Simulation summary

With LAK on r²SCAN geometries, we obtain for an O atom (bonded to 2 In, 1 Ga and 1 Zn; 3.76 Å from the defect) at interstitial H (charge +1; as a hydroxyl; nearest metals Zn at 2.3 Å, Zn at 2.3 Å, Zn at 2.6 Å, Zn at 2.6 Å and In at 2.8 Å) in a-InGaZnO4 (remark: such values missed their lab check; a learned potential made the glass) a C_Q(¹⁷O) of 2.24 MHz.